Hf$_{3}$MgPt$_{2}$ (Pmc2$_{1}$, No. 26) was studied in r2SCAN, where its V$_{zz}$(Mg) equals 0.52 ×10²¹ V/m², its electric field gradient asymmetry η at the magnesium nucleus equals 0.66, its magnitude of C$_{Q}$(Mg) equals 2.50 MHz and its highest nuclear quadrupole resonance frequency of magnesium equals 0.699 MHz.

Within r2SCAN+rVV10, RbCaInCl6 (P-31c) is found to have a V$_{zz}$(Rb) of -1.33 ×10²¹ V/m², an electric field gradient asymmetry η at the rubidium nucleus of 0.00, a magnitude of C$_{Q}$(Rb) of 4.31 MHz, a highest nuclear quadrupole resonance frequency of rubidium of 2.15 MHz, a V$_{zz}$(Ca) of 0.77 ×10²¹ V/m² and an electric field gradient asymmetry η at the calcium nucleus of 0.00.

CoMgO$_{3}$ (P-1, No. 2) was studied in r2SCAN+U, where its V$_{zz}$(Mg) equals 0.48 ×10²¹ V/m², its electric field gradient asymmetry η at the magnesium nucleus equals 0.26, its magnitude of C$_{Q}$(Mg) equals 2.31 MHz, its highest nuclear quadrupole resonance frequency of magnesium equals 0.683 MHz, its V$_{zz}$(Co) equals -16.0 ×10²¹ V/m² and its electric field gradient asymmetry η at the cobalt nucleus equals 0.07.

Within r2SCAN+U+rVV10, Br$_{2}$FMnRb (P4/mmm, No. 123) is found to have a V$_{zz}$(F) of 9.46 ×10²¹ V/m² and an electric field gradient asymmetry η at the fluorine nucleus of 0.00.